Calculated properties

α-cristobalite SiO2(101) with 4.9 single silanols per nm², reaction O-Sn(tBu)(NMe2)2* + NH3 → O-Sn(tBu)(NH2)(NMe2)* + HNMe2 (co-reactant's ligand exchange; following O-H* + Sn(tBu)(NMe2)3 → O-Sn(tBu)(NMe2)2* + HNMe2; the grafted Sn is bonded to one O of the surface), 1.63 nm² cell by transition-state theory on r2SCAN+rVV10 (remark: this method missed its lab check on barriers; a lower path may exist) → log10 of the reaction rate per free site (s⁻¹) from the gas phase at 1 Torr and 100 °C -0.1, log10 of the reaction rate per free site (s⁻¹) from the gas phase at 1 Torr and 200 °C 0.3, log10 of the reaction rate per free site (s⁻¹) from the gas phase at 1 Torr and 300 °C 0.6, log10 of the reaction rate per free site (s⁻¹) from the gas phase at 1 Torr and 400 °C 0.7, log10 of the first-order rate constant in s⁻¹ for barrier crossing from the adsorbed state at 100 °C 2.2, log10 of the first-order rate constant in s⁻¹ for barrier crossing from the adsorbed state at 200 °C 4.2
hydroxyl-covered monoclinic HfO2(-111) with OH densities of 2.3 nm⁻² (terminal) and 2.3 nm⁻² (bridging), reacted 2,2,6,6-tetramethyl-3,5-heptanedione (enol) (split into C11H19O2 (on Hf) and H (on O)), adsorbed at an areal density of 0.57/nm² by r2SCAN on r2SCAN+rVV10 geometries (remark: other products may be lower) → adsorbate-induced vacuum level shift relative to the adsorbate-free surface -0.79 eV
the reaction CH3OH* → CH3* + OH* on Mo(110) precovered with 4.5 N(CH3)2 per nm², 1.12 nm² cell by RPBE//rev-vdW-DF2 (remark: not checked against measurements; the layer rearranges into a higher form than its reference, and a lower one may exist) → reaction energy at infinite separation of the adsorbed species -0.70 eV
In-Ga-Zn oxide (amorphous, 2:1:3 metal atomic ratio), O atom (bonded to 2 In, 1 Ga and 1 Zn; 3.06 Å from the defect) at interstitial H (charge -1; as H on metal; nearest metals In at 1.9 Å, In at 2.0 Å, In at 3.0 Å, Zn at 3.5 Å and Zn at 3.6 Å) by r2SCAN (remark: such values missed their lab check; a learned potential made the glass; usually not the lowest form at this charge; includes a lasting rearrangement of the glass) → NQCC C_Q for ¹⁷O -2.55 MHz, ηQ 0.70